DFT results

Ba₂Bi₂O₂Te₃ in C2/m, neutral vacancy on the tellurium sublattice (6-fold site), supercell size: 27 atoms, reference: pure elements
functional: HSE
remark: doubtful: it includes the strain energy of another functional's geometry
defect formation enthalpy ΔHf: 2.08 eV